Simulation summary

| formula | space group | system | method | remark | result |
|---|---|---|---|---|---|
| L10 MnIr | - | gap: HSE06 | an index that was given by hand | with an index that was given by hand | mask's best-focus shift between two pitches 6.9 nm; thickness for OD 3 at 193 nm 40 nm; contrast for dense lines and spaces on the mask 93.1 %; n_film(193 nm) 1.92; film extinction coefficient at 193 nm 2.62 |
| tetragonal Ba₄Bi₂Te | I4̄2d, No. 122 | temperature: 900, bands: hse06, carriers: electrons, doping: 19 | strained cells' levels (r²SCAN, without spin-orbit coupling) | - | electron deformation potential 2.6 eV |
| tetragonal Cu₄CdZnSn₂S₈ | P4̄2m, No. 111 | - | hybrid DFT (HSE06) | - | D_calc 4.61 g/cm³; decomposition energy ΔEd (compound minus competing phases) 6 meV/atom |
| rhombohedral Pb₁₀Hf₃Sn₇O₃₀ | R3, No. 146 | - | r²SCAN+rVV10 | - | bulk modulus B0 139 GPa |